First-principles data

Crystal	Symmetry	System	Functional	Remark	Maximum spin magnetic moment on a single atom [μB]
Zr2Ti2CrN5	I4mm, #107	neutral Ti monovacancy (V_Ti) (site 1 of 2), 50-atom host supercell	HSE06 hybrid DFT	not the ground state	2.914
KEuPdO3	C2/m, #12	-	HSE06 hybrid DFT	-	5.976